Hf4ZnC2P (P-6m2) was studied in r²SCAN, where its band centre from the Fermi level (filled shells, P 3p) equals -3.26 eV.
Within r2SCAN+rVV10, Rb3NpV2Se6 (C2/m) is found to have a band centre from the Fermi level (filled shells, V 3d) of -1.34 eV, an electrons per atom (filled shells, Se 4p) of 4.8 and a band centre from the Fermi level (filled shells, Se 4p) of -2.62 eV.
Within r²SCAN, Y4GaC2Bi (P-6m2) is found to have a band centre from the Fermi level (filled shells, C 2p) of -1.57 eV, an electrons per atom (filled shells, Bi 6s) of 1.7, a band centre from the Fermi level (filled shells, Bi 6s) of -10.99 eV, an electrons per atom (filled shells, Bi 6p) of 3.5 and a band centre from the Fermi level (filled shells, Bi 6p) of -2.58 eV.
K3Cr2HfSe6 (C2/m) was studied in r2SCAN+rVV10, where its band centre from the Fermi level (filled shells, Se 4p) equals -3.70 eV.
Within r2SCAN+rVV10, La6BiSb3As2 (C2/m) is found to have a band centre from the Fermi level (filled shells, Bi 6p) of -1.57 eV, an electrons per atom (filled shells, Sb 5s) of 1.5, a band centre from the Fermi level (filled shells, Sb 5s) of -8.40 eV, an electrons per atom (filled shells, Sb 5p) of 3.8, a band centre from the Fermi level (filled shells, Sb 5p) of -1.58 eV and an electrons per atom (filled shells, As 4s) of 1.5.
Within r²SCAN, La2BC2 (I4/mmm) is found to have a band centre from the Fermi level (filled shells, C 2p) of -2.93 eV.
Within r2SCAN+rVV10, PdSnTe3 (P21/m) is found to have a band centre from the Fermi level (filled shells, Te 5s) of -11.60 eV, an electrons per atom (filled shells, Te 5p) of 4.2 and a band centre from the Fermi level (filled shells, Te 5p) of -3.17 eV.
Within r2SCAN+rVV10, TlMn3S6 (P-3m1) is found to have a band centre from the Fermi level (filled shells, S 3p) of -3.62 eV.
AcFePH (P4/nmm) was studied in r²SCAN, where its band centre from the Fermi level (filled shells, P 3p) equals -3.81 eV, its electrons per atom (filled shells, H 1s) equals 1.1 and its band centre from the Fermi level (filled shells, H 1s) equals -4.32 eV.
Within r2SCAN+rVV10, CsEuS2 (P63/mmc) is found to have a band centre from the Fermi level (filled shells, S 3p) of -1.50 eV.
Within r2SCAN+rVV10, La4BiSb2As (P2/m) is found to have a band centre from the Fermi level (filled shells, As 4s) of -9.79 eV, an electrons per atom (filled shells, As 4p) of 3.9 and a band centre from the Fermi level (filled shells, As 4p) of -1.79 eV.
AgGa3Cr8Se16 (P-4m2) was studied in r²SCAN, where its band centre from the Fermi level (filled shells, Cr 3d) equals -3.00 eV, its electrons per atom (filled shells, Se 4p) equals 4.6 and its band centre from the Fermi level (filled shells, Se 4p) equals -3.96 eV.